Simulation summary

[HISS + one-dimensional multiphonon theory with HSE06 coupling] monoclinic HfO2, Rh_Hf, μ_tot(q = -4) = 1 μB, μ_tot(q = -5) = 0 μB (remark: one charge is never the lowest (negative U); the repulsion is overstated; such values missed their lab check badly, and real capture can be far faster): direct multiphonon electron capture cross-section at 300 K, charge state -4 = 4e-24 cm²
[r²SCAN + one-dimensional multiphonon theory with HSE06 coupling] 4H-SiC, Co_i, spin magnetic moments of 2 and 1 μB in charge states +1 and 0, respectively, metastable in charge state 0 (remark: one charge is never the lowest (negative U); one vibration describes it poorly; from an extrapolated curve; other routes probably dominate; such values missed their lab check badly, and real capture can be far faster): direct multiphonon electron capture cross-section at 300 K, charge state +1 = 3.9e-14 cm²
[HISS + one-dimensional multiphonon theory with HSE06 coupling] beta-Si3N4 (P63/m), Ag on Si's site, net spin 4 μB at charge +1 and 3 μB at charge 0 (remark: the spin is unsure; a real capture probably passes through an excited state; such values missed their lab check badly, and real capture can be far faster): σ_p (direct multiphonon, 300 K, q = 0) = 3.1e-15 cm²